According to r2SCAN, a Ga atom (bonded to 4 O; 3.84 Å from the defect) at an O vacancy (charge +2; the missing O was bonded to 2 In, 1 Ga and 1 Zn; nearest metals Ga at 2.1 Å, In at 2.4 Å, Zn at 2.6 Å, In at 2.8 Å and Zn at 3.2 Å) in am-InGaZnO4 (remark: such values missed their lab check; a learned potential made the glass; includes a lasting rearrangement of the glass) has a nuclear quadrupole coupling constant C_Q of ⁷¹Ga of 21.6 MHz and an EFG asymmetry parameter η of 0.61. At the LAK on r2SCAN geometries level, a Ga atom (bonded to 5 O; 3.51 Å from the defect) at an O vacancy (charge 0; the missing O was bonded to 3 Ga; nearest metals Ga at 1.5 Å, Ga at 1.7 Å, Ga at 2.0 Å, Ga at 2.8 Å and Ga at 3.1 Å) in am-Ga2O3 (remark: such values missed their lab check; a learned potential made the glass) shows a nuclear quadrupole coupling constant C_Q of ⁷¹Ga of 22.7 MHz. At the LAK on r2SCAN geometries level, a Ga atom (bonded to 4 O; 3.79 Å from the defect) at an O vacancy holding one H (charge +1; as H on metal; the missing O was bonded to 3 In and 1 Ga; nearest metals Ga at 1.8 Å, In at 2.3 Å, In at 2.4 Å, Ga at 3.2 Å and In at 3.3 Å) in non-crystalline In-Ga oxide of metal composition In:Ga = 1:1 (remark: such values missed their lab check; a learned potential made the glass) shows a nuclear quadrupole coupling constant C_Q of ⁷¹Ga of 29.7 MHz. At the r2SCAN level, a Ga atom (bonded to 4 O; 2.72 Å from the defect) at interstitial H (charge -1; as H on metal; nearest metals In at 1.8 Å, Ga at 2.7 Å, Ga at 2.7 Å, Zn at 2.8 Å and Zn at 2.9 Å) in amorphous In-Ga-Zn oxide (In:Ga:Zn = 1:3:2) (remark: such values missed their lab check; a learned potential made the glass; usually not the lowest form at this charge) shows a nuclear quadrupole coupling constant C_Q of ⁷¹Ga of -18.5 MHz and an EFG asymmetry parameter η of 0.48.